crystal & space group & case & functional & remark & result & experimental value \\
\hline
Ag$_2$AsIn$_4$PTe$_4$ & No. 21 & - & vdW-DF-cx & - & volume 32.0 Å³ per atom & - \\
CaRh$_2$Y & No. 123 & - & HSE06 & doubtful: it includes the strain energy of another functional's geometry & energy of formation -0.76 eV per atom & - \\
CdTe(001) slab & No. 62 & slab thickness = 11.5 Å & HSE06 & - & electron affinity 3.82 eV & CdTe (zinc blende, F-43m): electron affinity 4.3 eV \\
Au$_2$InNi & No. 123 & V$_{\mathrm{Ni}}^{0}$, 32 atoms per supercell, pure elements as reference & SevenNet-l3i5 (machine-learned potential) & - & defect formation energy 0.07 eV & - \\
AlGaLaZn$_2$(100) slab & No. 44 & slab thickness = 10.5 Å & r²SCAN & - & mean distance to the nearest neighbour 2.678 Å; distance between the film's outermost nuclei 8.741 Å; shortest distance between two atoms 2.494 Å & - \\
Al$_2$BRh$_6$(111) slab & No. 225 & slab thickness = 13.5 Å & optB88-vdW & doubtful: it includes the strain energy of another functional's geometry & surface energy 2.04 J/m² & - \\
C$_4$Mo$_3$NbTi$_4$ & No. 160 & - & r²SCAN & - & density of states within about 0.4 eV of the Fermi level 0.754 states/eV per atom & - \\
CHfN$_2$Nb$_3$(100) slab & No. 44 & slab thickness = 11.0 Å & r2SCAN+rVV10 & - & surface energy 2.16 J/m² & - \\
Ga$_3$V$_5$ & No. 119 & - & WC & - & density of states within about 0.4 eV of the Fermi level 0.779 states/eV per atom & - \\
BaZnGe & P63/mmc & (11-20) surface, 4.4 Å film & PET-OMAD-S (machine-learned potential) & - & surface energy 0.70 J/m² & - \\
Ca2MgAl3 & R-3m & - & LDA & - & density of states within about 0.4 eV of the Fermi level 0.544 states/eV per atom & - \\
Ru2Co2NiSi10 & C2/m & - & PET-OMat-S (machine-learned potential) & - & bulk modulus 156 GPa & - \\
La$_3$Te$_4$ & No. 220 & Ar$_{\mathrm{i}}^{0}$, 28-atom host supercell, Te-rich regime & SevenNet-0 (machine-learned potential) & - & defect formation energy 1.42 eV & - \\
AuNiSb & F-43m & neutral Sb vacancy, 24-atom cell, from the pure elements & PBEsol & - & defect formation energy 2.70 eV & - \\
W & No. 229 & Re$_{\mathrm{W}}$, on 1 of 32 sublattice sites & HSE06 & - & substitution energy 0.14 eV & - \\
CaIrSn$_3$ & No. 107 & - & PBEsol & - & volume 24.7 Å³ per atom & - \\